DFT results

Q: What does RPBE on rescaled r²SCAN geometries give for the Si-F complex (substitutional Si and off-center substitutional F on two Ru sites) in elemental ruthenium (Ru) in P6₃/mmc (96-site supercell, 3.46 Å apart, on lattice sites 3.79 Å apart, sharing 2 host neighbours, F beside 3 Ru) (remark: the same calculation in r2SCAN missed its lab check on indium's pairs in Cu and Ag; may include binding to the vacancy beside F; the interaction reaches far, so further shells and periodic images may matter)?
A: The pair binding energy (positive when binding is favorable) is -0.023 eV.

Q: What does DFT (r2SCAN) give for the substitutional Ag-P pair (both on Cu sites) in Cu in Fm3̄m, cubic (supercell size: 108 sites) (remark: this method missed its lab check on indium's pairs in Cu and Ag)?
A: The binding energy Eb in the most energetically favorable arrangement identified (positive values indicate attraction) is 0.007 eV.